Computed values

We ran transition-state theory on optB88-vdW//r²SCAN+rVV10 on bis(ethylcyclopentadienyl)ruthenium adsorbed on a full inhibitor layer of phenylphosphonic acid (bound by PhPO3H2 → PC6H6O3* + ½ H2; 4.5 per nm²), less one molecule per cell, on clean (100) surface of TiN (cell footprint 1.78 nm²) (remark: not checked against measurements; with estimated vibrations) and found that its Arrhenius Ea for molecular desorption at 250 °C is 0.83 eV, its log10 of the molecular desorption rate constant in s⁻¹ at 150 °C is 8.3, its log10 of the molecular desorption rate constant in s⁻¹ at 250 °C is 10.2 and its log10 of the molecular desorption rate constant in s⁻¹ at 350 °C is 11.5.
When the reaction [C4H9S]* + LaCp3 → C5H5* + [C4H9S]La(C5H5)2 (LaCp3 = tris(cyclopentadienyl)lanthanum) at a full inhibitor layer of butanethiol (bound by BuSH + OH* → C4H9S* + H2O; 3.3 per nm²), less one molecule per cell, on amorphous HfO₂ with 6.7 OH/nm² (10 Pa gas pressure, 1.19 nm² cell) is calculated with transition-state theory on r²SCAN+rVV10 (remark: not checked against measurements; no saddle was found; one patch of a glass that a learned potential made; the products lie above the transition state; with estimated vibrations), the log10(net TOF / s⁻¹) at 150 °C, without competing reactions is -20.6, the log10(net TOF / s⁻¹) at 250 °C, without competing reactions is -13.7 and the log10(net TOF / s⁻¹) at 350 °C, without competing reactions is -10.6.
We ran transition-state theory on HSE06-D3(BJ)//r²SCAN+rVV10 on bis(ethylcyclopentadienyl)ruthenium adsorbed on a full inhibitor layer of phenol (bound by phenol + OH* → C6H5O* + H2O; 4.1 per nm²) on amorphous SiO₂ with 4.1 OH/nm² (10 Pa gas pressure, 1.45 nm² cell) (remark: not checked against measurements; one patch of a glass that a learned potential made; the slab has a lower form; with estimated vibrations) and found that its log10 of the equilibrium site occupancy (fraction of sites) by the intact molecule at 250 °C, neglecting reactions is -6.1.
We ran r²SCAN+rVV10 on HfI4 adsorbed on a full inhibitor layer of butylphosphonic acid (bound by BuPO3H2 → PC4H10O3* + ½ H2; 5.4 per nm²) on pristine Cu(111) (cell footprint 1.48 nm²) and found that its shortest I–H distance between the molecule and an inhibitor (I in the molecule, H in the inhibitor) is 3.24 angstrom, its z(Hf, precursor) − z(top heavy atom, undisturbed layer) is 3.9 angstrom and its Bader net charge of the adsorbate is 0.04 e.
We ran r²SCAN+rVV10 on the reaction MoCl5 → MoCl4* + Cl* at a full inhibitor layer of (dimethylamino)trimethylsilane (bound by SiMe3(NMe2) → SiC3H9* + C2H6N*; 1.1 per nm²) on (2×2)-O/Ru(0001) with 1/4 ML of O at hcp sites (cell footprint 1.76 nm²) (remark: not checked against measurements; the inhibitors move aside, over an unknown barrier) and found that its saddle-point energy relative to the isolated reactants is -3.91 eV, its ETS − EIS, with the adsorbed state as initial state (IS) is 0.40 eV, its change in transition-state energy due to the inhibitor (inhibited − uninhibited, most favorable site on each) is 0.30 eV and its final-state energy with products adsorbed, relative to reactants at infinite separation is -4.82 eV.
When the reaction Ru(acac)3 → C15H20O6Ru* + H* (by C-H scission; Ru(acac)3 = tris(acetylacetonato)ruthenium) on pristine W(110) (10 Pa gas pressure, 1.48 nm² cell) is calculated with transition-state theory on optB88-vdW//r²SCAN+rVV10 (remark: r2SCAN+rVV10 missed its lab check on sticking probabilities; a lower path may exist; crowded by its periodic images; the adsorbed molecule has a nearly broken bond), the kB T² d ln k/dT for the reaction from the adsorbed state at 250 °C is 1.70 eV and the log10(k/s⁻¹) from the adsorbed state at 250 °C is -1.9.
We ran r²SCAN+rVV10 on AlCl3 adsorbed on a full inhibitor layer of aniline (bound by aniline → C6H6N* + ½ H2; 2.6 per nm²) on pristine Mo(110) (cell footprint 1.54 nm²) and found that its shortest Al–N distance between the molecule and an inhibitor (Al in the molecule, N in the inhibitor) is 1.95 angstrom, its z(Al, precursor) − z(top heavy atom, undisturbed layer) is 2.0 angstrom and its Bader net charge of the adsorbate is -0.02 e.